Computed values

Calculations on Al replacing Si in Y₃Si₂ in P4/mbm (doped with 25% aluminum) with r2SCAN meta-GGA yield a density of states N(E) averaged over approximately EF ± 0.4 eV of 0.782 states/eV per atom. Calculations on a (001) film of TiIn (about 10 Å thick ({10-10} on the underlying hexagonal axes), with Ga for the outermost In) with DFT (PBEsol) yield an electron work function of 4.6 eV. With DFT-LDA, we obtain for BiNiF₆ in R3̄ a density of states N(E) averaged over approximately EF ± 0.4 eV of 0.598 states/eV per atom and a highest spin magnetic moment among all atomic sites of 1.456 μ_B. With PET-OMat-S (machine-learned potential), we obtain for Hg₆AsP₃Cl₄ in P1 (remark: doubtful: it includes the strain energy of another functional's geometry) an E_f of -0.3 eV atom⁻¹. With DFT (PBEsol), we obtain for the (100) surface of MgZrRh in P4/nmm (6.5 Å film) a density of states N(E) averaged over approximately EF ± 0.2 eV of 0.673 states/eV per atom. Calculations on AgBC₄N₄ in P4̄3m with DFT (PBEsol) yield a longitudinal sound velocity vl (polycrystalline) of 4.894 km/s. Calculations on Si replacing P in Ba₂AuP in R3m (sublattice concentration 1/7) with PBEsol+D3 (remark: doubtful) yield a calculated maximum gap around the Fermi energy of 0.321 eV. Calculations on the PrMn₂Ge₂ (100) surface in I4/mmm (thickness t = 3.9 Å) with mBEEF yield an electron work function of 4.1 eV. Calculations on Hf₃Cr₂FeAu₃Si₆ in F222 with PET-OMat-S (machine-learned potential) yield a volume of 16 Å3/atom. With r2SCAN meta-GGA, we obtain for the Ti₄CuGa₅ (101) surface in P4/m (thickness t = 13.1 Å) a surface energy σ of 2.1 J/m^2. Calculations on the IrRh₂ (001) surface in I4₁/amd (thickness t = 11.4 Å) with r2SCAN meta-GGA yield a density of states N(E) averaged over approximately EF ± 0.2 eV of 1.259 states/eV per atom. Calculations on BaCaTe4 in P4/nbm with PET-MAD-S 1.6 (machine-learned potential) yield an E_f of -1.3 eV atom⁻¹. With HSE06 hybrid DFT, we obtain for Al substituting for Zn in LaPt4Zn in Cmmm (1 in 6) (remark: doubtful: it includes the strain energy of another functional's geometry) an energy of substitution of -1.3 eV. With SG4, we obtain for the Cs₂CuBrCl₆ (100) surface in I4/mmm (thickness t = 7.5 Å) (remark: doubtful: it includes the strain energy of another functional's geometry) a surface energy σ of 0.1 J/m^2. Calculations on the neutral La vacancy (next to 6 P) in La₅P₄Sb in C2/m (pure-element reservoirs, 30-atom supercell) with PET-OMAD-S (machine-learned potential) yield a defect formation enthalpy ΔHf of 4.4 eV. With SCAN+rVV10, we obtain for a 2D form of Hf₂TaSe₄Te₂ in C2/m (1-layer) a density of states N(E) averaged over approximately EF ± 0.2 eV of 0.363 states/eV per atom. Calculations on a 2D form of Pt₃TaTeSe₇ in Pm (1-layer) with HSE06+D3(BJ) (remark: doubtful) yield an electron work function of 4.7 eV. With optB88-vdW, we obtain for hexagonal Sb₂Te a density of states N(E) averaged over approximately EF ± 0.4 eV of 0.152 states/eV per atom. With r2SCAN+D3(BJ), we obtain for the neutral Se vacancy (site 3 of 4) in Ga₃AlSe₄ in P6₃mc (pure-element reservoirs, 48-atom supercell) a defect formation enthalpy ΔHf of 3.3 eV. Calculations on K₂MgZrSe₃S in Pm with r2SCAN meta-GGA yield a mean separation ⟨d⟩ between sulfur and its 3 closest neighbors of 2.665 Å and a mean separation ⟨d⟩ between selenium and its 3 closest neighbors of 2.732 Å. Calculations on BaHfAs2O8 in C2/m with LAK (remark: doubtful) yield a reciprocal of the direction-averaged inverse hole effective mass of 3.658 m_0. With r2SCAN meta-GGA, we obtain for the neutral Cl vacancy in InCdTiCl₆ in P312 (supercell of 27 atoms) a mean outward displacement of first-shell atoms from the defect site of 0.409 Å and a max. displacement of host atoms of 0.462 Å. With r2SCAN meta-GGA, we obtain for a neutral Co-on-Mn antisite defect in MnCo₂Ga₃ in P4/mmm (supercell of 24 atoms) (remark: doubtful) a density of states N(E) averaged over approximately EF ± 0.4 eV of 0.452 states/eV per atom, a near-EF spin polarization of -6.74 %, a net spin magnetization integrated over the cell of 10.42 μ_B and a highest spin magnetic moment among all atomic sites of 3.435 μ_B. Calculations on a neutral Ru-on-Zn antisite defect in RuZnSn₄ in I4/mcm (pure-element reservoirs, 24-atom supercell) with DFT (PBEsol) yield a defect formation enthalpy ΔHf of 0.4 eV.